Simulation summary

crystal, space group, theory, remark, result
K2SnO2, P212121, DFT-r2SCAN, signs depend on the cell's orientation, piezoelectric stress coefficient e14 0.08 C/m2; piezoelectric stress coefficient e25 0.10 C/m2; piezoelectric stress coefficient e36 0.06 C/m2
orthorhombic MgScO(BO3), "Pmc2_1, orthorhombic", DFT-r2SCAN, signs depend on the cell's orientation, piezoelectric stress coefficient e15 -0.18 C/m2; piezoelectric stress coefficient e24 0.36 C/m2; piezoelectric stress coefficient e31 -0.19 C/m2; piezoelectric stress coefficient e32 0.31 C/m2; piezoelectric stress coefficient e33 -0.20 C/m2
Ag2CdSiSe3S, Cm, r2SCAN+rVV10 and r2SCAN, signs depend on the cell's orientation, piezoelectric stress coefficient e11 0.02 C/m2; piezoelectric stress coefficient e12 -0.09 C/m2; piezoelectric stress coefficient e13 -0.05 C/m2; piezoelectric stress coefficient e15 -0.29 C/m2; piezoelectric stress coefficient e24 0.25 C/m2; piezoelectric stress coefficient e26 0.00 C/m2
trigonal ZnGaAlF6, "P312, trigonal", DFT-r2SCAN, signs depend on the cell's orientation, piezoelectric stress coefficient e14 0.00 C/m2; piezoelectric stress coefficient e22 -0.41 C/m2
orthorhombic ordered Zr0.5Ti0.5O2, "P2_12_12, orthorhombic", DFT-r2SCAN, signs depend on the cell's orientation, piezoelectric stress coefficient e14 0.46 C/m2; piezoelectric stress coefficient e25 0.22 C/m2; piezoelectric stress coefficient e36 -0.65 C/m2
rhombohedral YBiMg2O6, "R3, rhombohedral", DFT-r2SCAN, signs depend on the cell's orientation, piezoelectric stress coefficient e11 -0.32 C/m2; piezoelectric stress coefficient e14 0.00 C/m2; piezoelectric stress coefficient e15 -0.01 C/m2; piezoelectric stress coefficient e22 0.13 C/m2; piezoelectric stress coefficient e31 -0.60 C/m2; piezoelectric stress coefficient e33 -1.26 C/m2
orthorhombic CsFe(HPO4)F2, "C222_1, orthorhombic", r2SCAN+U and HSE06, signs depend on the cell's orientation, piezoelectric stress coefficient e14 0.05 C/m2; piezoelectric stress coefficient e25 0.04 C/m2; piezoelectric stress coefficient e36 -0.06 C/m2
MgZn7O8, Cm, DFT-r2SCAN, signs depend on the cell's orientation, piezoelectric stress coefficient e31 0.00 C/m2; piezoelectric stress coefficient e32 -0.01 C/m2; piezoelectric stress coefficient e33 0.01 C/m2; piezoelectric stress coefficient e35 -0.49 C/m2